{"formula": "Co2FeGa(100) (Fm-3m) on BeO(10-10) (P63mc)", "xc": "r2SCAN+rVV10", "remark": "this method failed a lab check: work of separation", "ideal work of separation (W_sep) [J m⁻²]": 1.32}
{"formula": "SrS(100) (Fm-3m) on Ge(100) (Fd-3m)", "xc": "r2SCAN+rVV10", "ideal work of separation (W_sep) [J m⁻²]": 0.604, "minimum interfacial distance [Å]": 2.46, "interface dipole potential [eV]": -1.72}
{"formula": "ZrSe2(0001) (P-3m1) on CrGeTe3(0001) (R-3)", "xc": "r2SCAN+rVV10", "ideal work of separation (W_sep) [J m⁻²]": 0.303, "minimum interfacial distance [Å]": 3.81, "interface dipole potential [eV]": 0.0773}
{"formula": "In(101)/1L-MoTe2", "xc": "r2SCAN+rVV10 with HSE06 band edges", "remark": "this method failed a lab check: a barrier's change between two contacts, against spectra", "n-type Schottky barrier height [eV]": 0.373, "p-type Schottky barrier height [eV]": 1.00}
{"formula": "MoP(10-11) (P-6m2) on LuNiSb(110) (F-43m)", "xc": "r2SCAN+rVV10", "remark": "this method failed a lab check: work of separation", "ideal work of separation (W_sep) [J m⁻²]": 2.67}
{"formula": "Sc/InAlAs2(001) Schottky junction", "xc": "r²SCAN", "energy per unit interface area [J m⁻²]": -2.24}
{"formula": "P63/mmc WSe2(0001) on Fm-3m K2SiF6(111)", "xc": "r2SCAN+rVV10", "ideal work of separation (W_sep) [J m⁻²]": 0.242, "minimum interfacial distance [Å]": 3.34, "interface dipole potential [eV]": 0.247}
{"formula": "ScAlN2(100) (Pmc21) [wurtzite (11-20)] on Cu3AsS4(010) (Pmn21), coincidence cell 2", "xc": "r2SCAN+rVV10", "ideal work of separation (W_sep) [J m⁻²]": 1.22, "minimum interfacial distance [Å]": 1.87, "interface dipole potential [eV]": -1.74}
{"formula": "Fm-3m YSe(100) on Pnma Ni2Si(100)", "xc": "r2SCAN+rVV10", "ideal work of separation (W_sep) [J m⁻²]": 2.35, "minimum interfacial distance [Å]": 2.29, "contact potential difference Φ(film) − Φ(substrate) [eV]": -1.74}
{"formula": "GeSe(100) (Pnma) grown on SrN6(001) (Fddd)", "xc": "r2SCAN+rVV10 with HSE06 band edges", "VBM of the film relative to the substrate [eV]": 3.23, "CBM of the film relative to the substrate [eV]": -0.356}
{"formula": "F-43m GaAs(110) on F-43m AlAs(110)", "xc": "r2SCAN+rVV10 with HSE06 band edges", "VBM of the film relative to the substrate [eV]": 0.645, "CBM of the film relative to the substrate [eV]": -0.0289, "lab value": "the interface of AlAs with GaAs: valence band offset 550 meV (GaAs's edge is the higher, approximate value); the interface of GaAs with AlAs: conduction band offset 0.29 eV (AlAs's edge is the higher, 300 K)"}
{"formula": "CaMoO4(001) (I41/a) grown on PbTe(100) (Fm-3m)", "xc": "r2SCAN+rVV10 with HSE06 band edges", "VBM of the film relative to the substrate [eV]": -3.87, "CBM of the film relative to the substrate [eV]": 0.566}
{"formula": "C(111) (Fd-3m) on Tl2PtCl6(111) (Fm-3m)", "xc": "r2SCAN+rVV10", "minimum interfacial distance [Å]": 1.80}
{"formula": "CuZn(110)/1L-ZrSe3", "xc": "r2SCAN+rVV10 with HSE06 band edges", "remark": "the sheet didn't stay whole; this method failed a lab check: a barrier's change between two contacts, against spectra", "n-type Schottky barrier height [eV]": 0.279, "p-type Schottky barrier height [eV]": 0.945}
{"formula": "Sn(100) (I41/amd) on Pt2Ge(11-21) (P-62m)", "xc": "r2SCAN+rVV10", "ideal work of separation (W_sep) [J m⁻²]": 1.93, "minimum interfacial distance [Å]": 2.65, "contact potential difference Φ(film) − Φ(substrate) [eV]": -1.17}
{"formula": "R-3m NaInSe2(11-20) on P42/mnm SnO2(100)", "xc": "r2SCAN+rVV10 with HSE06 band edges", "VBM of the film relative to the substrate [eV]": 2.25, "CBM of the film relative to the substrate [eV]": 1.18}
{"formula": "Pt3Ge2(101) (Pnma) on PtIn2(111) (Fm-3m)", "xc": "r2SCAN+rVV10", "ideal work of separation (W_sep) [J m⁻²]": 1.79, "minimum interfacial distance [Å]": 2.55, "contact potential difference Φ(film) − Φ(substrate) [eV]": 0.861}
{"formula": "Ga2O3(01-12) (R-3c) on ZnSnF6(01-12) (R-3)", "xc": "r2SCAN+rVV10", "ideal work of separation (W_sep) [J m⁻²]": 1.01, "minimum interfacial distance [Å]": 1.87, "interface dipole potential [eV]": -2.17}
{"formula": "Pd2B(110) (Pnnm) on FeAs2(001) (Pnnm), coincidence cell 3", "xc": "r2SCAN+rVV10", "minimum interfacial distance [Å]": 2.00, "interface dipole potential [eV]": -0.154}
{"formula": "R-3m Sb2Te3(0001) on Fm-3m Mg2Ge(111)", "xc": "r2SCAN+rVV10", "ideal work of separation (W_sep) [J m⁻²]": 0.686, "minimum interfacial distance [Å]": 2.87, "interface dipole potential [eV]": 1.36}
{"formula": "P213 RuSi(100) on P2/c MgWO4(010)", "xc": "r2SCAN+rVV10 with HSE06 band edges", "VBM of the film relative to the substrate [eV]": 3.59, "CBM of the film relative to the substrate [eV]": -0.526}
{"formula": "Pnma CaTiO3(010) on P4/nmm SmSF(001)", "xc": "r2SCAN+rVV10 with HSE06 band edges", "remark": "4f levels left out", "VBM of the film relative to the substrate [eV]": -3.61, "CBM of the film relative to the substrate [eV]": -1.72}
{"formula": "Cmcm NiB(010) on I-42d ZnGeAs2(100)", "xc": "r2SCAN+rVV10", "minimum interfacial distance [Å]": 2.17, "interface dipole potential [eV]": 0.977}
{"formula": "Ga2O3(100) (C2/m) on ZnTe(100) (F-43m)", "xc": "r2SCAN+rVV10", "ideal work of separation (W_sep) [J m⁻²]": 0.596, "minimum interfacial distance [Å]": 2.03, "interface dipole potential [eV]": -0.528}
{"formula": "Fm-3m Ag(110) on I4/mmm Nd2O2Te(103)", "xc": "r2SCAN+rVV10", "minimum interfacial distance [Å]": 2.36, "interface dipole potential [eV]": 1.24}
{"formula": "N-terminated tungsten carbide-structured TaN(10−12) covered by Ni(111)", "xc": "r2SCAN+rVV10", "separation work [J m⁻²]": 2.75, "work of adhesion (limited to the metal's work of cohesion) [J m⁻²]": 2.75, "contact angle θ [degrees]": 83.6, "interlayer distance at the interface [Å]": 1.53}
{"formula": "CaMg2N2(0001) (P-3m1) grown on MgF2(100) (P42/mnm), coincidence cell 2", "xc": "r2SCAN+rVV10 with HSE06 band edges", "VBM of the film relative to the substrate [eV]": 7.17, "CBM of the film relative to the substrate [eV]": 0.842}
{"formula": "Ta5Si3(101) (I4/mcm) on InGaSb2(100) (P-4m2) [zincblende (110)]", "xc": "r2SCAN+rVV10", "minimum interfacial distance [Å]": 2.48, "interface dipole potential [eV]": -0.583}
{"formula": "GaAsP (P fraction 0.5)/GaP heterostructure, strained to GaAs0.125P0.875 (001)", "xc": "HSE06 + SOC", "CBM of the second layer relative to the first layer [eV]": -0.0655, "VBM of the first layer relative to the second layer [eV]": 0.347, "calculated band gap of the first layer [eV]": 1.87, "calculated band gap of the second layer [eV]": 2.15}
{"formula": "Sc2Se3", "sg": "Fddd", "xc": "r²SCAN", "bulk modulus [GPa]": 52}
{"formula": "Sr0.5Ca0.5Hf0.25Sn0.75O3/LaScO3 heterostructure, strained to BaSn0.5Ge0.5O3 (001)", "xc": "a dielectric-dependent hybrid + SOC", "remark": "this method failed a lab check: barrier for electrons", "CBM of the second layer relative to the first layer [eV]": 1.46}
{"formula": "BaPd(010) (Cmcm) on K2S(111) (Fm-3m)", "xc": "r2SCAN+rVV10", "minimum interfacial distance [Å]": 3.38, "interface dipole potential [eV]": 1.51}